Relaxed structures from a DFT study of P substituting for Ni at the metastable form of the coincidence interface of Si-terminated NiSi2(111) with N-terminated TiN(111)

They can include metastable forms and reference structures, such as a clean host or a free molecule. Learned potentials proposed many of the starting structures, and made any amorphous part.

A periodic cell (N48Ni35PSi72Ti36), relaxed in r2SCAN with the first 45 atoms held:
192
Lattice="9.52 3.2978 0 -7.616 6.5957 0 -0.0978 -0.2688 24.8727" pbc="T T T"
Ti 0.23 1.734 19.207
Ti 2.212 3.739 19.192
Ti -0.53 4.455 19.18
Ti 3.134 1.023 19.334
Ti -2.58 2.3 19.33
Ti -3.425 4.989 19.309
Ti -6.394 5.539 19.324
Ti 4.136 5.991 19.331
Ti 1.374 6.605 19.339
Ti 7.956 2.834 19.395
Ti 5.018 3.283 19.395
Ti -1.523 7.114 19.366
N 4.733 1.567 20.428
N 1.815 2.122 20.371
N -0.968 2.896 20.363
N 6.617 3.94 20.432
N 1.079 4.915 20.362
N 0.097 7.712 20.428
N 0.018 0.171 20.532
N 3.673 4.339 20.528
N -1.768 5.422 20.497
N -3.869 3.402 20.581
N -4.79 5.954 20.581
N 2.978 7.175 20.591
Si -5.063 4.414 21.464
Si 0.92 1.249 21.676
Si -1.271 4.122 21.666
Si 2.285 4.577 21.665
Si 6.45 4.294 22.107
Si 0.495 7.688 22.103
Si -3.096 7.839 22.106
Ni -3.22 3.271 22.644
Ni -4.995 6.576 22.648
Ni 2.54 6.683 22.647
Ni 0.652 3.313 22.863
Ni 8.339 3.252 22.881
Ni 4.474 3.402 22.885
Ni -1.339 6.583 22.905
Si -1.232 2.18 23.397
Si 2.574 2.246 23.407
Si 0.606 5.511 23.41
Si 6.363 2.216 23.459
Si -3.17 5.428 23.485
Si 4.391 5.565 23.486
Si 2.633 8.836 23.491
Si -3.073 3.596 0.073
Si -4.909 6.878 0.072
Si 2.683 6.954 0.078
Si 0.781 3.614 0.198
Si 8.446 3.621 0.21
Si 4.548 3.662 0.214
Si -1.144 6.872 0.225
Ni -1.165 2.532 0.916
Ni 2.694 2.462 0.927
Ni 6.484 2.526 0.914
Ni 0.815 5.849 0.924
Ni -3.039 5.776 0.965
Ni 4.557 5.858 0.975
Ni 2.729 9.126 0.984
Si 0.767 1.439 1.699
Si -4.922 4.729 1.738
Si -1.103 4.72 1.68
Si 2.677 4.694 1.675
Si 6.473 4.734 1.685
Si -3.023 7.993 1.697
Si 0.796 8.038 1.684
Si -1.122 2.548 3.241
Si 2.708 2.515 3.248
Si 6.506 2.554 3.248
Si 0.809 5.859 3.241
Si -3.004 5.832 3.262
Si -6.792 5.855 3.281
Si 4.595 5.86 3.269
Ni 0.78 1.475 4.041
Ni 2.69 4.708 3.992
Ni -1.079 4.751 4
Ni 6.499 4.753 4.01
Ni -2.996 8.027 4.034
Ni 0.799 8.07 4.002
Ni -4.884 4.762 4.058
Si 2.712 6.939 4.722
Si 4.612 3.642 4.782
Si -2.983 3.652 4.803
Si 8.406 3.666 4.817
Si -1.08 6.947 4.795
Si -4.924 6.962 4.818
Si 0.796 3.655 4.857
Si 2.72 4.736 6.327
Si -1.077 4.762 6.344
Si 0.846 8.08 6.333
Si 0.794 1.5 6.413
Si -4.866 4.79 6.365
Si 6.525 4.762 6.351
Si -2.98 8.064 6.366
Ni 2.787 6.953 6.959
Ni -2.95 3.665 7.108
Ni 4.636 3.66 7.071
Ni 8.412 3.687 7.127
Ni -4.909 6.997 7.124
Ni -1.038 6.961 7.094
Ni 0.796 3.712 7.219
Si -2.993 5.88 7.841
Si 6.514 2.574 7.922
Si -6.821 5.822 7.907
Si 4.643 5.84 7.865
Si 0.885 5.916 7.882
Si 2.748 2.625 7.958
Si -1.096 2.546 8.072
Si 2.644 6.752 9.332
Si -3.041 3.709 9.449
Si -1.298 6.947 9.412
Si 4.613 3.636 9.545
Si -5.052 7.139 9.518
Si 0.684 3.591 9.603
Si 8.271 3.647 9.578
Ni 4.63 5.813 10.145
Ni -3.224 5.983 10.068
Ni 0.646 1.371 10.23
Ni 6.448 2.434 10.166
Ni 2.692 2.76 10.232
Ni 2.399 8.816 10.165
Ni -1.387 2.614 10.404
Si -4.988 4.75 10.515
P 0.201 5.663 10.552
Si 4.536 1.555 11.216
Si 6.489 4.411 11.332
Si 0.488 7.926 11.32
Si -1.761 4.884 11.417
Si 2.246 3.816 12.213
Si 0.233 1.697 12.289
Si -6.328 5.535 12.303
Si 4.21 6.1 12.28
N 4.688 1.623 12.993
N 0.114 7.714 13.037
N 0.129 0.077 13.122
N 1.784 2.284 13.12
N 6.623 3.933 13.065
N 3.694 4.519 13.06
N 1.084 4.845 13.142
N -1.896 5.378 13.083
N 2.983 7.205 13.093
N -4.903 6.033 13.234
N -0.878 2.644 13.251
N -3.933 3.249 13.254
Ti -0.283 6.033 14.144
Ti -3.194 6.566 14.131
Ti 6.326 2.157 14.15
Ti -2.256 3.762 14.232
Ti 3.536 2.707 14.338
Ti -1.367 1.05 14.351
Ti 0.594 3.347 14.436
Ti 5.392 4.87 14.367
Ti 2.5 5.545 14.438
Ti 1.537 8.263 14.385
Ti 1.631 0.611 14.484
Ti -5.037 4.424 14.492
N -1.575 7.134 15.442
N -0.659 4.426 15.529
N 3.236 1.085 15.563
N 0.294 1.649 15.614
N -2.567 2.178 15.572
N 7.898 2.735 15.562
N 5.08 3.251 15.553
N 2.246 3.848 15.583
N -3.453 4.948 15.552
N -6.364 5.519 15.633
N 4.112 6.038 15.633
N 1.242 6.629 15.56
Ti -1.913 5.501 16.73
Ti 0.004 0.003 16.845
Ti 4.767 1.629 16.79
Ti 1.929 2.206 16.818
Ti -0.966 2.741 16.796
Ti -3.829 3.278 16.836
Ti 6.639 3.829 16.831
Ti 3.817 4.408 16.834
Ti 0.955 4.985 16.786
Ti -4.729 6.048 16.83
Ti 0.02 7.709 16.803
Ti 2.854 7.182 16.859
N 1.578 0.549 18.041
N 0.632 3.314 17.967
N -2.224 3.885 18.016
N 2.562 5.5 18.038
N -0.289 6.097 18.033
N -1.33 1.115 18.056
N 6.349 2.195 18.113
N 3.531 2.697 18.052
N -5.069 4.409 18.082
N 5.388 4.926 18.09
N -3.134 6.598 18.066
N 1.57 8.273 18.09

A periodic cell (N48Ni35PSi72Ti36), relaxed in r2SCAN with the first 45 atoms held:
192
Lattice="9.52 3.2978 0 -7.616 6.5957 0 -0.0978 -0.2688 24.8727" pbc="T T T"
Ti 0.23 1.734 19.207
Ti 2.212 3.739 19.192
Ti -0.53 4.455 19.18
Ti 3.134 1.023 19.334
Ti -2.58 2.3 19.33
Ti -3.425 4.989 19.309
Ti -6.394 5.539 19.324
Ti 4.136 5.991 19.331
Ti 1.374 6.605 19.339
Ti 7.956 2.834 19.395
Ti 5.018 3.283 19.395
Ti -1.523 7.114 19.366
N 4.733 1.567 20.428
N 1.815 2.122 20.371
N -0.968 2.896 20.363
N 6.617 3.94 20.432
N 1.079 4.915 20.362
N 0.097 7.712 20.428
N 0.018 0.171 20.532
N 3.673 4.339 20.528
N -1.768 5.422 20.497
N -3.869 3.402 20.581
N -4.79 5.954 20.581
N 2.978 7.175 20.591
Si -5.063 4.414 21.464
Si 0.92 1.249 21.676
Si -1.271 4.122 21.666
Si 2.285 4.577 21.665
Si 6.45 4.294 22.107
Si 0.495 7.688 22.103
Si -3.096 7.839 22.106
Ni -3.22 3.271 22.644
Ni -4.995 6.576 22.648
Ni 2.54 6.683 22.647
Ni 0.652 3.313 22.863
Ni 8.339 3.252 22.881
Ni 4.474 3.402 22.885
Ni -1.339 6.583 22.905
Si -1.232 2.18 23.397
Si 2.574 2.246 23.407
Si 0.606 5.511 23.41
Si 6.363 2.216 23.459
Si -3.17 5.428 23.485
Si 4.391 5.565 23.486
Si 2.633 8.836 23.491
Si -3.096 3.606 0.066
Si -4.938 6.888 0.072
Si 2.657 6.954 0.071
Si 0.751 3.63 0.194
Si 8.417 3.629 0.207
Si 4.524 3.672 0.211
Si -1.186 6.875 0.224
Ni 2.661 2.479 0.922
Ni 6.457 2.532 0.909
Ni -1.193 2.551 0.908
Ni 0.777 5.862 0.924
Ni -3.088 5.779 0.973
Ni 4.534 5.874 0.961
Ni 2.696 9.118 0.972
Si 0.731 1.437 1.663
Si -1.144 4.74 1.678
Si 2.65 4.718 1.651
Si 6.443 4.746 1.667
Si -3.058 8.001 1.687
Si 0.76 8.048 1.691
Si -4.967 4.732 1.758
Si 2.646 2.537 3.236
Si -1.176 2.581 3.227
Si 6.451 2.563 3.238
Si 0.758 5.883 3.238
Si -3.082 5.843 3.27
Si 4.553 5.884 3.255
Si 2.662 9.144 3.265
Ni 0.707 1.461 3.972
Ni 2.661 4.747 3.953
Ni -1.14 4.798 4.006
Ni 6.455 4.772 3.981
Ni -3.061 8.041 4.017
Ni 0.734 8.083 4.024
Ni -4.97 4.761 4.098
Si 0.754 3.661 4.735
Si 4.564 3.665 4.745
Si -3.036 3.669 4.782
Si 8.336 3.681 4.811
Si 2.626 6.949 4.774
Si -5.003 6.983 4.789
Si -1.15 6.985 4.83
Si 0.698 1.5 6.318
Si 2.665 4.774 6.279
Si 6.464 4.809 6.317
Si -3.08 8.082 6.34
Si -4.985 4.793 6.397
Si -1.132 4.825 6.358
Si 0.726 8.107 6.364
Ni 0.792 3.701 7.004
Ni 4.581 3.687 7.024
Ni -3.006 3.699 7.066
Ni 8.309 3.725 7.136
Ni 2.609 6.936 7.058
Ni -5.041 7.019 7.079
Ni -1.152 7.043 7.171
Si 4.543 5.899 7.754
Si -3.094 5.971 7.806
Si 2.669 2.647 7.883
Si 0.708 5.859 7.893
Si 2.595 9.132 7.894
Si -1.023 2.609 8.002
Si 6.39 2.624 8.029
Si -3.085 3.983 9.33
Si 0.84 3.75 9.383
Si 4.49 3.733 9.393
Si 8.143 3.533 9.493
Si 2.383 6.783 9.512
Si -5.282 7.196 9.461
Si -1.379 7.466 9.761
Ni 4.519 5.992 9.998
Ni 0.376 1.556 10.067
Ni 0.252 5.803 10.132
Ni -3.292 6.208 10.054
Ni 2.679 2.783 10.197
Ni 2.33 8.943 10.182
Ni -1.196 3.36 10.275
P 6.57 5.057 10.281
Si -5.048 4.9 10.431
Si 4.37 1.599 11.248
Si -1.677 5.279 11.347
Si 0.504 7.797 11.255
Si 0.312 1.625 12.205
Si 2.204 3.831 12.172
Si 4.149 6.063 12.197
Si -6.274 5.519 12.324
Si -2.561 2.058 12.384
N 4.708 1.662 12.976
N 3.687 4.511 13.007
N 0.131 7.736 12.99
N 0.172 0.054 13.109
N 1.758 2.286 13.088
N -1.008 2.554 13.07
N 1.062 4.847 13.116
N -1.883 5.423 13.068
N 5.706 6.405 13.057
N 3.033 7.192 13.065
N 6.695 3.904 13.247
N -4.859 6.02 13.239
Ti 6.357 2.176 14.145
Ti -0.256 6.044 14.132
Ti -3.187 6.593 14.159
Ti 3.53 2.704 14.325
Ti 0.58 3.346 14.4
Ti -2.203 3.897 14.367
Ti 2.503 5.533 14.414
Ti 1.547 8.241 14.369
Ti 1.653 0.609 14.475
Ti -1.26 1.005 14.496
Ti -5.005 4.404 14.48
Ti 5.346 4.852 14.467
N -1.561 7.143 15.45
N -0.641 4.445 15.537
N 3.244 1.089 15.566
N 0.313 1.659 15.606
N -2.56 2.181 15.6
N 7.906 2.708 15.588
N 5.084 3.23 15.569
N 2.225 3.846 15.557
N -3.446 4.966 15.574
N -6.325 5.502 15.615
N 4.126 6.036 15.614
N 1.254 6.623 15.552
Ti -1.9 5.503 16.739
Ti 0.017 -0.01 16.841
Ti 4.765 1.64 16.795
Ti 1.917 2.191 16.795
Ti -0.959 2.745 16.808
Ti -3.828 3.285 16.849
Ti 3.819 4.413 16.829
Ti 0.941 4.979 16.762
Ti -4.703 6.044 16.817
Ti 2.88 7.151 16.838
Ti 0.04 7.711 16.804
Ti 6.643 3.822 16.858
N 1.593 0.541 18.04
N 3.526 2.696 18.05
N 0.639 3.315 17.968
N -2.218 3.886 18.02
N 2.552 5.497 18.036
N -0.281 6.097 18.034
N -1.316 1.109 18.059
N 6.354 2.192 18.117
N -5.066 4.409 18.082
N 5.383 4.925 18.092
N -3.13 6.602 18.069
N 1.583 8.265 18.088

A periodic cell (N48Ni36Si72Ti36), relaxed in r2SCAN with the first 45 atoms held:
192
Lattice="9.52 3.2978 0 -7.616 6.5957 0 -0.0978 -0.2688 24.8727" pbc="T T T"
Ti 0.23 1.734 19.207
Ti 2.212 3.739 19.192
Ti -0.53 4.455 19.18
Ti 3.134 1.023 19.334
Ti -2.58 2.3 19.33
Ti -3.425 4.989 19.309
Ti -6.394 5.539 19.324
Ti 4.136 5.991 19.331
Ti 1.374 6.605 19.339
Ti 7.956 2.834 19.395
Ti 5.018 3.283 19.395
Ti -1.523 7.114 19.366
N 4.733 1.567 20.428
N 1.815 2.122 20.371
N -0.968 2.896 20.363
N 6.617 3.94 20.432
N 1.079 4.915 20.362
N 0.097 7.712 20.428
N 0.018 0.171 20.532
N 3.673 4.339 20.528
N -1.768 5.422 20.497
N -3.869 3.402 20.581
N -4.79 5.954 20.581
N 2.978 7.175 20.591
Si -5.063 4.414 21.464
Si 0.92 1.249 21.676
Si -1.271 4.122 21.666
Si 2.285 4.577 21.665
Si 6.45 4.294 22.107
Si 0.495 7.688 22.103
Si -3.096 7.839 22.106
Ni -3.22 3.271 22.644
Ni -4.995 6.576 22.648
Ni 2.54 6.683 22.647
Ni 0.652 3.313 22.863
Ni 8.339 3.252 22.881
Ni 4.474 3.402 22.885
Ni -1.339 6.583 22.905
Si -1.232 2.18 23.397
Si 2.574 2.246 23.407
Si 0.606 5.511 23.41
Si 6.363 2.216 23.459
Si -3.17 5.428 23.485
Si 4.391 5.565 23.486
Si 2.633 8.836 23.491
Si -3.107 3.594 0.074
Si -4.945 6.878 0.077
Si 2.648 6.942 0.076
Si 0.738 3.613 0.198
Si 8.408 3.612 0.212
Si 4.513 3.663 0.214
Si -1.193 6.863 0.23
Ni -1.208 2.527 0.921
Ni 2.652 2.469 0.924
Ni 6.443 2.523 0.918
Ni 0.771 5.842 0.935
Ni -3.097 5.767 0.984
Ni 4.522 5.859 0.981
Ni 2.689 9.106 0.98
Si 0.725 1.425 1.675
Si -1.154 4.717 1.682
Si 2.64 4.698 1.68
Si 6.427 4.731 1.698
Si -3.071 7.99 1.699
Si 0.748 8.031 1.692
Si -4.978 4.717 1.777
Si -1.193 2.548 3.245
Si 2.632 2.515 3.246
Si 6.429 2.543 3.255
Si -3.101 5.818 3.288
Si 0.742 5.849 3.254
Si 4.535 5.858 3.287
Si 2.646 9.124 3.281
Ni 0.702 1.444 3.987
Ni 2.642 4.712 4.001
Ni 6.437 4.747 4.032
Ni -1.162 4.757 4.005
Ni -3.086 8.021 4.031
Ni 0.714 8.055 4.016
Ni -4.99 4.741 4.128
Si -3.056 3.649 4.82
Si 0.723 3.633 4.773
Si 4.55 3.633 4.806
Si 8.335 3.653 4.82
Si -1.174 6.943 4.81
Si 2.601 6.925 4.795
Si -5.022 6.96 4.83
Si 2.642 4.726 6.34
Si 0.681 1.466 6.352
Si -5.019 4.764 6.442
Si -1.168 4.761 6.366
Si 6.461 4.782 6.388
Si -3.113 8.041 6.365
Si 0.706 8.065 6.359
Ni 0.732 3.656 7.048
Ni 4.574 3.63 7.111
Ni -3.041 3.681 7.112
Ni 8.334 3.668 7.124
Ni 2.568 6.904 7.072
Ni -5.054 6.991 7.131
Ni -1.182 6.964 7.122
Si 4.511 5.854 7.801
Si 2.654 2.634 7.918
Si 6.443 2.564 7.929
Si 0.671 5.82 7.905
Si -3.113 5.915 7.853
Si 2.57 9.111 7.926
Si -1.125 2.541 8.105
Si 0.835 3.669 9.424
Si 2.167 0.685 9.518
Si -3.12 3.947 9.456
Si 2.341 6.744 9.529
Si 4.809 3.805 9.587
Si -1.379 7.385 9.614
Si 7.748 3.081 9.905
Ni -0.025 1.433 9.989
Ni 4.451 6.049 10.008
Ni 6.74 5.023 10.118
Ni 0.193 5.76 10.147
Ni -3.362 6.298 10.078
Ni 2.794 2.898 10.185
Ni 2.276 8.913 10.183
Ni -1.158 3.494 10.403
Si -5.106 4.947 10.387
Si 4.393 1.676 11.239
Si 0.493 7.691 11.29
Si -1.758 5.363 11.368
Si 0.291 1.613 12.161
Si -2.551 2.076 12.223
Si 2.211 3.851 12.168
Si 4.172 6.055 12.188
Si -6.262 5.507 12.332
N 4.717 1.678 12.969
N 1.745 2.283 13.026
N -0.995 2.568 13.045
N -3.8 3.111 13.048
N 3.692 4.515 13.023
N 0.123 7.721 13.011
N 0.174 0.047 13.089
N 1.069 4.861 13.117
N -1.891 5.454 13.087
N 3.041 7.188 13.069
N 6.693 3.929 13.2
N -4.85 6.02 13.239
Ti 6.36 2.212 14.136
Ti -0.261 6.047 14.155
Ti -3.186 6.61 14.165
Ti 3.533 2.719 14.318
Ti -2.208 3.878 14.339
Ti -1.276 1.023 14.444
Ti 0.576 3.342 14.372
Ti 5.37 4.866 14.43
Ti 2.511 5.54 14.414
Ti 1.552 8.25 14.37
Ti 1.65 0.617 14.456
Ti -4.998 4.405 14.477
N 2.225 3.847 15.547
N -0.642 4.44 15.526
N -1.56 7.151 15.453
N 3.241 1.097 15.559
N 0.312 1.66 15.591
N -2.554 2.185 15.586
N 7.912 2.72 15.575
N 5.086 3.24 15.557
N -3.44 4.967 15.566
N -6.323 5.507 15.608
N 4.132 6.038 15.611
N 1.258 6.628 15.551
Ti -1.9 5.499 16.738
Ti 0.018 -0.004 16.833
Ti 4.77 1.64 16.79
Ti 1.923 2.195 16.791
Ti -0.952 2.748 16.793
Ti -3.825 3.288 16.844
Ti 6.648 3.824 16.843
Ti 3.826 4.415 16.819
Ti 0.946 4.978 16.758
Ti -4.704 6.05 16.813
Ti 2.876 7.158 16.838
Ti 0.04 7.713 16.803
N 1.591 0.545 18.035
N 3.528 2.7 18.045
N 0.64 3.314 17.965
N -2.216 3.884 18.017
N 2.556 5.497 18.032
N -0.28 6.097 18.031
N -1.316 1.111 18.053
N 6.356 2.196 18.113
N -5.064 4.41 18.078
N 5.387 4.927 18.087
N -3.128 6.603 18.066
N 1.583 8.269 18.085
